| formula | symmetry | system | method | remark | result |
|---|---|---|---|---|---|
| MgPt2Ga | P63/mmc | - | r²SCAN+SOC | - | density of states within about 0.2 eV of the Fermi level 0.343 states/eV per atom |
| LaCu2InGe | P4/nmm | (100) surface, 4.3 Å film | DFT-r2SCAN | - | density of states within about 0.2 eV of the Fermi level 0.764 states/eV per atom |
| (100)-oriented Al$_{2}$Zr$_{3}$ surface | P4$_{2}$/mnm | 11.4-Å-thick slab | vdW-DF2 | - | density of states within about 0.2 eV of the Fermi level 1.238 states/eV per atom |
| DyTiGe | - | (001) film, about 8 Å thick, with Sc for the outermost Dy | HLE17 | - | density of states within about 0.2 eV of the Fermi level 0.611 states/eV per atom; spin polarisation near the Fermi level 15.59 %; largest spin moment on one atom 1.014 μB |
| (10$\bar{1}$0)-oriented AgIn$_{3}$La$_{3}$Rh$_{2}$ surface | P$\bar{6}$2m | 19.6-Å-thick slab | r²SCAN+rVV10 | - | density of states within about 0.2 eV of the Fermi level 0.626 states/eV per atom |
| Hf2N | Pnnm | (001) surface, 4.8 Å film | optB88-vdW | - | density of states within about 0.2 eV of the Fermi level 0.869 states/eV per atom |
| (001)-oriented Nb$_{8}$Ta$_{3}$ surface | C2/m | 18.6-Å-thick slab | DFT-HSE06 | - | density of states within about 0.2 eV of the Fermi level 1.031 states/eV per atom |
| (100)-oriented Au$_{4}$Cu$_{4}$In surface | I4/m | 16.1-Å-thick slab | DFT-HSE06 | doubtful | density of states within about 0.2 eV of the Fermi level 0.276 states/eV per atom |